At the r2SCAN level, indium oxide (In₂O₃) [Pnma, No. 62] shows an energy offset between the first and second valence bands of 0.00 eV.
At the r2SCAN level, dysprosium rhenium oxide (Dy₂ReO₅) [I4/m, No. 87] shows an energy offset between the first and second valence bands of 0.00 eV.
At the r2SCAN+rVV10 level, C₁₃H₁₂Cl₂N₄OS [P1̄, No. 2] shows an energy offset between the first and second valence bands of 0.00 eV.
According to r2SCAN, Na5VO4F2 [Amm2] has an energy offset between the first and second valence bands of 0.09 eV.
At the r2SCAN level, La4Rh4O11 [Pm] shows an energy offset between the first and second valence bands of 0.25 eV.
According to r2SCAN+rVV10, Sc₃OCl₇ [P3m1, No. 156] has an energy offset between the first and second valence bands of 0.00 eV.
According to r2SCAN, sodium protactinium tin sulfide (Na₃PaSn₂S₆) [C2/m, No. 12] has an energy offset between the first and second valence bands of 0.50 eV.
At the r2SCAN level, SrBi2ZrO6 [R3] shows an energy offset between the first and second valence bands of 0.20 eV.
According to r2SCAN+rVV10, TlAcI [P-3m1] has an energy offset between the first and second valence bands of 0.33 eV.
According to r2SCAN+rVV10, BaCdSbCl [P4/nmm, No. 129] has an energy offset between the first and second valence bands of 0.00 eV.
According to r2SCAN, Ga27As25N2 [P1] has an energy offset between the first and second valence bands of 0.01 eV.
According to r2SCAN+rVV10, indium selenide (In₄Se₃) [Pnnm, No. 58] has an energy offset between the first and second valence bands of 0.23 eV.
According to r2SCAN, CaNbSbO₆ [P3̄1c, No. 163] has an energy offset between the first and second valence bands of 0.00 eV.
At the r2SCAN+rVV10 level, palladium zirconium telluride (PdZrTe₂) [P3m1, No. 156] shows an energy offset between the first and second valence bands of 0.51 eV.
At the r2SCAN+rVV10 level, C₁₈H₁₆FNO₂S₂ [P1̄, No. 2] shows an energy offset between the first and second valence bands of 0.00 eV.
According to r2SCAN, potassium niobium oxide (K₅NbO₅) [C2/c, No. 15] has an energy offset between the first and second valence bands of 0.00 eV.